DFT results

| Crystal | System | Functional | Remark | Initial-state O 1s core-level binding energy shift relative to the O average in the defect-free film [eV] | O 1s BE shift (initial state only, same atom, defective minus pristine) [eV] |
|---|---|---|---|---|---|
| low-density a-InGaZnO₄ (ρ = 5.24 g/cm³) | O atom (bonded to 2 In, 1 Ga and 1 Zn; 2.90 Å from the defect) at an O vacancy holding two H (charge 0; as two H on metals; the missing O was bonded to 2 Ga and 2 Zn; nearest metals Ga at 1.8 Å, Zn at 2.1 Å, Ga at 2.7 Å, Zn at 2.7 Å and Zn at 3.6 Å) | r2SCAN | not checked against measurements; a learned potential made the glass; includes a lasting rearrangement of the glass; with the core hole its sign may differ | -0.18 | -0.35 |